F migration by the interstitial mechanism in Ni2Al3 (P-3m1) (in the slowest direction, along [001]) was studied in PBEsol + harmonic transition-state theory on rescaled r²SCAN geometries and vibrations (remark: not checked against measurements; the barrier within one plane is at rougher settings; one saddle of the network is mostly a move of host atoms, with an assumed prefactor; one hop wasn't confirmed by a DFT saddle, so a barrier may be higher; reaching this path from the most stable site may cost more), where its log10 of the diffusivity in m²/s (100 °C) equals -50.2, its log10 of the diffusivity in m²/s (400 °C) equals -30.3, its log10 of the diffusivity in m²/s (800 °C) equals -21.2, its activation energy of diffusion (Arrhenius slope at 400 °C) equals 3.30 eV and its log10 of the diffusion prefactor D0 in m²/s (400 °C) equals -5.6.

Within PBEsol + harmonic transition-state theory on rescaled r²SCAN geometries and vibrations, Ar_i diffusion in Ni2Si (No. 62) (at rest Ar takes a site of Si and pushes that atom out, in the fastest direction, along [010]) (remark: not checked against measurements; the whole cell distorts with the interstitial, so it may depend much on the cell's size; the small cell strains the interstitial, raising its energy; the small cell strains the saddle, raising its energy; one hop wasn't confirmed by a DFT saddle, so a barrier may be higher; a lower path may have been missed; most of the impurity would be trapped at vacancies, so a measured diffusivity would be lower; reaching this path from the most stable site may cost more) is found to have a log10 of the diffusivity in m²/s (100 °C) of -16.5, a log10 of the diffusivity in m²/s (400 °C) of -12.3, a log10 of the diffusivity in m²/s (800 °C) of -10.4, an activation energy of diffusion (Arrhenius slope at 400 °C) of 0.68 eV and a log10 of the diffusion prefactor D0 in m²/s (400 °C) of -7.2.